According to HISS, Cd on the Zn site (site 1 of 3) in Sc₂Zn₃O₆ (R3m, rhombohedral) (on 1 of 9 sublattice sites) has a calculated largest E_g near the Fermi energy of 4.532 eV and a calculated energy gap between occupied and unoccupied states of 4.532 eV.